Compound, Space group, Theory, Re εr at 633 nm wavelength, Imaginary permittivity ε″ at 633 nm
In2Cu, "C2/c, #15", DFT (r2SCAN), -29, 30
Rh4Sc3Ca, "R-3m, #166", DFT (r2SCAN), -7.0, 11
Y2Cu3Al5, Ibam, DFT (r2SCAN), 1.3, 14
Ce3CBi, Pm-3m, DFT (r2SCAN), 4.0, 8.4
Sn3Rh2Hf3, "P-62m, #189", DFT (r2SCAN), -0.85, 20
LaNiAs, P-6m2, DFT (r2SCAN), 6.3, 16
GaZnZrSc, "F-43m, #216", DFT (r2SCAN), -2.0, 23
Zn2Au8Hf, "C2/m, #12", DFT (r2SCAN), -11, 27
MgIr3Ga2, P4/mmm, DFT (r2SCAN), 1.7, 15
Pt3RuSr2Ge4, "P-4m2, #115", DFT (r2SCAN), -5.9, 20
InPt4Pd3, "C2/m, #12", DFT (r2SCAN), -16, 21
Al5Pd4Ni, "P4/mmm, #123", DFT (r2SCAN), -5.6, 3.4
GaAu4Ge, "P4/mmm, #123", DFT (r2SCAN), -18, 7.2
Pd4Ca2As3P, "P-4m2, #115", DFT (r2SCAN), -8.7, 9.3
C20H20F6PS12, "P1, #1", r2SCAN+rVV10, 3.9, 0.09
GaPt2CaGe, "P4/nmm, #129", DFT (r2SCAN), -15, 17
Zn4Mg3Sc, "I4/mmm, #139", DFT (r2SCAN), -15, 21
Rh6MgY5, "Immm, #71", DFT (r2SCAN), -5.2, 11
TiTa6Ru5, Cmmm, DFT (r2SCAN), 2.2, 30
Y6As3PSe2, "C2/m, #12", DFT (r2SCAN), 7.2, 3.3
AuLaSi3, "P2/m, #10", DFT (r2SCAN), 6.2, 22
Zn2RuY, "Pnma, #62", DFT (r2SCAN), -1.5, 19
RuFe4V5, "P4/mmm, #123", DFT (r2SCAN), 5.5, 21
NiSmSb2, "P4/nmm, #129", DFT (r2SCAN), -0.88, 9.9
InCu2Mg2Sc5, "P4/mbm, #127", DFT (r2SCAN), -1.2, 16
Y8GeAs3Se4, "R-3m, #166", DFT (r2SCAN), 5.4, 5.2
SnCo3Zr2, "P63/mmc, #194", DFT (r2SCAN), 4.6, 23
HfTiZn2In, Amm2, DFT (r2SCAN), 0.92, 21
Al2Au6Ag, "C2/m, #12", DFT (r2SCAN), -22, 15
ordered In0.75Ga0.25, "Cmcm, #63", DFT (r2SCAN), -45, 17
GaNi6La12, "Im-3, #204", DFT (r2SCAN), -7.0, 17
Zn5Au6Sc, "Cmmm, #65", DFT (r2SCAN), -19, 22